Calculated properties

Formula	Theory	Remark	Result
the reaction MoH(CO)* → Mo(CO)* + H* on Mo(110)	rev-vdW-DF2	this method missed its lab check	barrier height from the adsorbed reactant to the transition state 0.45 eV
the reaction cyclo[CCCCHCHCH]* → CCHCHCHCC* on Rh(211)	optB88-vdW//rev-vdW-DF2	the same calculation in rev-vdW-DF2 missed its lab check; the barrier may be too low, as DFT didn't follow the whole path	barrier height from the adsorbed reactant to the transition state 0.64 eV
the reaction CF3C(O)2CHC(CF3)O* → CHC(CF3)O* + CF3C(O)O* on Ir(211)	optB88-vdW//rev-vdW-DF2	the same calculation in rev-vdW-DF2 missed its lab check	barrier height from the adsorbed reactant to the transition state 0.35 eV
c-[C(C(CH3)2)CHCHC(CH2)CHCH]* → c-[C(C(CH2)(CH3))CHCHC(CH2)CHCH]* + H* on Ru(0001)	RPBE//rev-vdW-DF2	-	barrier height from the adsorbed reactant to the transition state 0.58 eV; apparent activation barrier, referenced to the gas-phase reactant -0.96 eV
dissociation of adsorbed CH3C(CH2)NH2 into adsorbed CH2C(CH2)NH2 and H on Cu(111)	rev-vdW-DF2	this method missed its lab check	barrier height from the adsorbed reactant to the transition state 1.14 eV; apparent activation barrier, referenced to the gas-phase reactant 0.29 eV
SiH2OH* → SiHOH* + H* step on ruthenium/silicon-terminated CsCl-type RuSi(110)	optB88-vdW//rev-vdW-DF2	the same calculation in rev-vdW-DF2 missed its lab check	barrier height from the adsorbed reactant to the transition state 0.53 eV
reaction COOH* → CO* + OH* on Si-terminated PtSi(011) (axes b < a < c)	optB88-vdW//rev-vdW-DF2	the same calculation in rev-vdW-DF2 missed its lab check	barrier height from the adsorbed reactant to the transition state 0.63 eV
formation of adsorbed carbon and boron atoms from adsorbed BC on silicon-terminated NbSi2(10-12)	RPBE//rev-vdW-DF2	the saddle has no imaginary mode on a rigid slab; the surface itself rearranges; the barrier may be too low, as DFT didn't follow the whole path	barrier height from the adsorbed reactant to the transition state 1.39 eV